RPBE//rev-vdW-DF2 gives OH adlayer on Al-terminated D0_23 ZrAl3(110) (lateral cell area: 1.47 nm²) (remark: not checked against measurements) an average formation energy per adsorbed species at 0.7 per square nanometre, relative to H2O and H2 in the gas phase of -1.32 eV and an average formation energy per adsorbed species at 2.0 per square nanometre, relative to H2O and H2 in the gas phase of -1.32 eV.

ωB97M-V/SMD//B3LYP-D4 with no outer waters gives the reaction of [La(C2H4NO2)(H2O)8]²⁺ with C2H4NO2⁻ in water to give [La(C2H4NO2)2(H2O)5]⁺ and 3 H2O (ligand, in any protonation state: glycinate) (remark: this method missed its lab check; the method's mean absolute error on like measurements is 9.3 log units) a common logarithm of the equilibrium binding constant at 25 °C of 9.4 and a ΔG°_rxn(25 °C) of -53.5 kJ/mol.

HISS gives a H–vacancy defect pair (H_i–Vac_Hf) in m-hafnium dioxide (μ_tot(q = 0) = 1 μB, μ_tot(q = -1) = 0 μB) (remark: such values missed their lab check) a vertical PL energy, conduction band electron captured by the defect at q = 0 of 2.62 eV and a vertical photoionisation energy for electron release from charge state -1 of 5.98 eV.

HSE06 gives a Zn–Be defect pair (Zn_Al–Be_Al) in AlN (aluminum nitride) (charge -1, spin 1/2, about Cs symmetry, nucleus: Be with 4 N at 1.80 to 1.84 Å, part of the defect, 1.81 Å from the atom with the most spin) an integrated p spin density inside the atomic PAW sphere of -0.005 electrons.